{"formula": "TaCu", "sg": "#63", "xc": "HSE06", "mean density of states in a window of roughly ±0.2 eV centred on EF [states/eV per atom]": 0.528, "mean Fermi velocity ⟨vF⟩ [10⁵ m/s]": 4.394, "arithmetic mean of the Voigt and Reuss shear moduli [GPa]": 47.40, "aggregate Young's modulus Y (VRH) [GPa]": 130.2, "VRH Poisson's ratio": 0.373, "longitudinal sound velocity vl (polycrystalline) [km/s]": 4.163}
{"formula": "Ta3W2Mo3", "sg": "#44", "case": "-0.5% biaxial strain in the (010) plane", "xc": "r²SCAN", "mean density of states in a window of roughly ±0.2 eV centred on EF [states/eV per atom]": 0.508, "E_strain [meV atom⁻¹]": 1.006, "mean biaxial stress (tension positive) [GPa]": -1.917}